rSCAN gives orthorhombic B₄N₃P [Imm2, no. 44] a me* of 0.36 m₀.
LDA predicts that a sheet of Hf3S4Se2 (+1% uniaxial strain in its plane, at right angles to a shortest lattice vector) (remark: doubtful) has a me* of 0.41 m₀.
LDA gives MgGeO3 [R-3] (on the lattice of MgSiO3) a me* of 0.40 m₀.
GFN1-xTB (tight binding) gives monoclinic Mo₄Se₄TeS₃ [Cm, no. 8] (under uniaxial strain of +1% in the [100] direction) a me* of 0.93 m₀.
PBE gives rhombohedral ordered Ga₀.₂Al₀.₈Sb [R3m, no. 160] a me* of 0.05 m₀.
LDA predicts that 33R-carborundum [R3m, no. 160] (under uniaxial strain of -3% in the [11̄00] direction) has a me* of 0.48 m₀. In the lab, unstrained SiC (phase not stated) shows an electron mass of 0.6 m_e.
LDA gives tetragonal NaCuO [P4/mmm, no. 123] a me* of 0.54 m₀.
PBEsol gives monoclinic Y₂GeSiO₇ [Cm, no. 8] a me* of 0.48 m₀.